Simulation summary

Formula, Symmetry, System, Method, Result
(100)-oriented CdPdY4 surface, F-43m, -, r2SCAN, surface energy σ 1.19 J m-2
AlB2-type TaB2, -, -, "the bands' velocities (r2SCAN, with PBEsol's spin-orbit correction)", "plasma frequency ω_p (r²SCAN, with any spin-orbit correction) 9.09 eV"
Na2SO3, P-3, temperature: 300, Boltzmann equation in the hybrid HSE06, "mean relative phonon linewidth at 300 K (BTE, HSE06) 10.87 %"
Ti2NbSn, Fm-3m, (111) surface, PBEsol, surface energy σ 2.16 J m-2
CuKS, Pnma, -, "derived from AMSET without the carriers' screening of phonons (r2SCAN's bands fitted to HSE06's, with spin-orbit coupling), and from the phonons' Boltzmann equation (r2SCAN)", maximum n-type thermoelectric figure of merit at 600 K (κ_L scaled from 300 K) 0.244
Al2Te4O11, P21/c, -, r2SCAN, magnetic moment per atom 0.00 μB per atom
ScGe2, Cmcm, -, PBEsol, E_form -0.66 eV/atom
Pr2Co15Al2, R-3m, -, r2SCAN, compression modulus 143 GPa